First-principles data

4H-SiC, complex of vanadium incorporated on the Si sublattice and a C interstitial, 4H polytype, charge +2, spin 1/2, on the quasi-cubic site of Si, about Cs symmetry, nucleus: Si with 4 C at 1.86 to 1.92 Å, 3.55 Å from the atom with the most spin, mean of 2 alike by HSE06 (remark: the isotropic part lacks core polarization) → Fermi-contact hyperfine coupling a for silicon-29 -55.3 MHz, b(²⁹Si) (A∥ = a + 2b) -6.14 MHz
c-Si, complex of a substitutional Zn atom and a Na interstitial, charge 0, spin 1/2, about Cs symmetry, nucleus: Si with 4 Si at 2.35 to 2.36 Å, 6.05 Å from the atom with the most spin by DD-PBE0 on HSE06 geometries (remark: probably depends on the cell's size; the isotropic part lacks core polarization) → Fermi-contact hyperfine coupling a for silicon-29 -5.13 MHz, b(²⁹Si) (A∥ = a + 2b) -3.53 MHz